Computed values

a-SiO2 with an OH site density of 4.1 sites/nm², reaction Mo(cht)(CO)3 → Mo(cht)(CO)2* + CO (Mo(cht)(CO)3 = tricarbonyl(cycloheptatriene)molybdenum) at a full inhibitor layer of (dimethylamino)trimethylsilane (bound by SiMe3(NMe2) + H* → SiC3H9* + C2H7N; 2.8 per nm²), in-plane cell area 1.45 nm², pressure of the gas 10 Pa | transition-state theory on ωB97M-V//r2SCAN+rVV10 (remark: not checked against measurements; a spectator ligand has slipped on or left its metal; from a constrained structure, not a true saddle; one patch of a glass that a learned potential made; the slab has a lower form; with estimated vibrations) | log10 of the net rate per site in s⁻¹, ignoring competing reactions (150 °C): -26.9 | log10 of the net rate per site in s⁻¹, ignoring competing reactions (250 °C): -22.0 | log10 of the net rate per site in s⁻¹, ignoring competing reactions (350 °C): -18.6